DFT results

Q: What does r²SCAN give for rock-salt caesium fluoride (+2.25% (001) biaxial strain, out-of-plane dimension fixed)?
A: The mean nearest-neighbor separation is 3.007 Å, the distance from fluorine to the closest atom in its first coordination shell is 3.007 Å and the longest F–X distance (X = first-shell neighbor) is 3.075 Å.

Q: What does GGA-PBEsol give for SrMnGe in P4/nmm (ε = +2% along [001], all other strain components zero)?
A: The mean nearest-neighbor separation is 2.667 Å, the distance from germanium to the closest atom in its first coordination shell is 2.421 Å and the longest Ge–X distance (X = first-shell neighbor) is 2.421 Å.

Task: estimate the HSE result for Ba4PBiO in I4mm (+1.5% shear deformation between [100] and [001]).
Answer: mean nearest-neighbor separation 2.894 Å, distance from barium to the closest atom in its first coordination shell 2.520 Å and longest Ba–X distance (X = first-shell neighbor) 3.209 Å

Q: What does HSE give for Cs2TeO4 (caesium tellurate) in I4/mmm (lattice parameters set to Rb2TeO4 values)?
A: The mean nearest-neighbor separation is 2.171 Å and the average nearest-neighbor distance at the 9-coordinate Cs site is 2.978 Å.

Task: estimate the r²SCAN result for Sr2CuZnO4 in P4/mmm (lattice parameters set to Ba2CuZnO4 values).
Answer: mean nearest-neighbor separation 2.045 Å and average nearest-neighbor distance at the 8-coordinate Sr site 2.789 Å

Task: estimate the r²SCAN result for ordered Cd0.25Zn0.75Se0.75Te0.25 in P3m1 (lattice parameters set to MgZn3Se3Te values).
Answer: mean nearest-neighbor separation 2.487 Å and average nearest-neighbor distance at the 4-coordinate Cd site 2.603 Å

Q: What does r²SCAN give for LiHgBiF6 in P3 (ε = +1% along [0001], all other strain components zero)?
A: The mean nearest-neighbor separation is 2.175 Å, the distance from fluorine to the closest atom in its first coordination shell is 2.088 Å and the longest F–X distance (X = first-shell neighbor) is 2.500 Å.

Q: What does GGA-PBEsol give for Cr4Pd in Fmmm (lattice parameters set to V4Pd values)?
A: The mean nearest-neighbor separation is 2.468 Å and the average nearest-neighbor distance at the 14-coordinate Cr site is 2.739 Å.

Task: estimate the r²SCAN result for YCuSe2 in P2/m (lattice parameters set to YCuS2 values).
Answer: mean nearest-neighbor separation 2.461 Å and average nearest-neighbor distance at the 2-coordinate Se site 2.367 Å

Q: What does r²SCAN give for SrHfNiAs2 in I-4m2 (on the lattice of SrTiNiAs2)?
A: The mean nearest-neighbor separation is 2.682 Å and the average nearest-neighbor distance at the 4-coordinate Hf site is 2.541 Å.

Task: estimate the r²SCAN result for eta-AuSn4 in Ccce (+1.6% (001) biaxial strain, out-of-plane dimension fixed).
Answer: mean nearest-neighbor separation 2.909 Å, distance from gold to the closest atom in its first coordination shell 2.909 Å and longest Au–X distance (X = first-shell neighbor) 2.928 Å

Task: estimate the r²SCAN result for RbAgCaH4 in I4mm (lattice parameters set to RbKCaH4 values).
Answer: mean nearest-neighbor separation 2.141 Å and average nearest-neighbor distance at the 9-coordinate Ag site 3.293 Å

Task: estimate the GGA-PBEsol result for Sr2SbH in P4/nmm (lattice parameters set to Ca2SbH values).
Answer: mean nearest-neighbor separation 2.533 Å and average distance from the Sr site to its first coordination shell 2.372 Å

Task: estimate the r²SCAN result for Al2Y in I4/mmm (lattice parameters set to Mg2Y values).
Answer: mean nearest-neighbor separation 3.122 Å and average nearest-neighbor distance at the 12-coordinate Al site 3.284 Å

Task: estimate the r²SCAN+D3(BJ) result for 2H-SnS2 in P-3m1 (+3.6% shear strain between [0001] and [11-20]).
Answer: mean nearest-neighbor separation 2.563 Å, distance from tin to the closest atom in its first coordination shell 2.563 Å and longest Sn–X distance (X = first-shell neighbor) 2.574 Å

Q: What does r²SCAN give for Ca3Ag2Si in P4/mmm (lattice parameters set to Ca3Ag2Ga values)?
A: The mean nearest-neighbor separation is 3.157 Å and the average nearest-neighbor distance at the 8-coordinate Si site is 3.114 Å.

Task: estimate the r²SCAN result for Ta2ZrWC2 in P3m1 (lattice parameters set to Ta2NbWC2 values).
Answer: mean nearest-neighbor separation 2.165 Å and average nearest-neighbor distance at the 3-coordinate Zr site 2.258 Å

Q: What does HSE give for ordered Cs0.5K0.5NaTe in P4mm (+2.4% (110) biaxial strain, out-of-plane dimension fixed)?
A: The mean nearest-neighbor separation is 3.404 Å, the distance from potassium to the closest atom in its first coordination shell is 3.838 Å and the longest K–X distance (X = first-shell neighbor) is 3.993 Å.

Q: What does GGA-PBEsol give for CuTlGeS4 in I-4 (lattice parameters set to CuInGeS4 values)?
A: The mean nearest-neighbor separation is 2.284 Å and the average nearest-neighbor distance at the 4-coordinate Tl site is 2.546 Å.

Q: What does r²SCAN give for ordered Ta0.5Nb1.5Ni in Fmm2 (lattice parameters set to TaW3Ni2 values)?
A: The mean nearest-neighbor separation is 2.497 Å and the average nearest-neighbor distance at the 15-coordinate Nb site is 2.909 Å.

Q: What does HSE give for ordered Ga0.8Al0.2P0.2As0.8 in R3m (-2.25% (0001) biaxial strain, out-of-plane dimension fixed)?
A: The mean nearest-neighbor separation is 2.394 Å, the distance from gallium to the closest atom in its first coordination shell is 2.376 Å and the longest Ga–X distance (X = first-shell neighbor) is 2.439 Å.

Task: estimate the r²SCAN result for HfMoTi2N4 in Pmmm (on the lattice of HfZrTi2N4).
Answer: mean nearest-neighbor separation 2.168 Å and average nearest-neighbor distance at the 6-coordinate Mo site 2.224 Å

Q: What does r²SCAN give for ordered In0.75Al0.25P in I-42m (lattice parameters set to In3AlAs4 values)?
A: The mean nearest-neighbor separation is 2.531 Å and the average nearest-neighbor distance at the 4-coordinate P site is 2.598 Å.

Task: estimate the GGA-PBEsol result for NaSrP in P-62m (lattice parameters set to NaBaP values).
Answer: mean nearest-neighbor separation 3.086 Å and average nearest-neighbor distance at the 15-coordinate Sr site 3.642 Å

Task: estimate the GGA-PBEsol result for CoAu2CuSn2 in Immm (+1.5% uniaxial strain along [100], other dimensions held) (remark: not the ground state).
Answer: mean nearest-neighbor separation 2.668 Å, distance from tin to the closest atom in its first coordination shell 2.731 Å and longest Sn–X distance (X = first-shell neighbor) 2.875 Å

Q: What does r²SCAN give for CaTeO4 in P2/c (on the lattice of CaWO4)?
A: The mean nearest-neighbor separation is 1.953 Å and the average nearest-neighbor distance at the 6-coordinate Te site is 1.946 Å.

Q: What does r²SCAN give for V2TiSiC4 in P3m1 (lattice parameters set to Ta2TiSiC4 values)?
A: The mean nearest-neighbor separation is 1.983 Å and the average nearest-neighbor distance at the 4-coordinate V site is 2.016 Å.

Task: estimate the r²SCAN result for ordered Ge0.5Si0.5C in P-4m2 (+2.4% (001) biaxial strain, out-of-plane dimension fixed).
Answer: mean nearest-neighbor separation 1.945 Å, distance from silicon to the closest atom in its first coordination shell 1.927 Å and longest Si–X distance (X = first-shell neighbor) 1.927 Å

Q: What does r²SCAN give for epsilon-FeSi-type nickel monosilicide (-3% (001) biaxial strain, out-of-plane dimension fixed)?
A: The mean nearest-neighbor separation is 2.294 Å, the distance from silicon to the closest atom in its first coordination shell is 2.294 Å and the longest Si–X distance (X = first-shell neighbor) is 2.379 Å.

Q: What does r²SCAN give for TaNbCN in Pmm2 (on the lattice of TaWCN)?
A: The mean nearest-neighbor separation is 2.199 Å and the average nearest-neighbor distance at the 6-coordinate Nb site is 2.227 Å.

Q: What does HSE give for K2MgGeTe4 in I-42m (lattice parameters set to K2MgSnTe4 values)?
A: The mean nearest-neighbor separation is 2.903 Å and the average nearest-neighbor distance at the 4-coordinate Ge site is 2.609 Å.

Q: What does r²SCAN give for In2Ga4PSb5 in P3m1 (lattice parameters set to In2Ga4PAs5 values)?
A: The mean nearest-neighbor separation is 2.459 Å and the average nearest-neighbor distance at the 4-coordinate Sb site is 2.526 Å.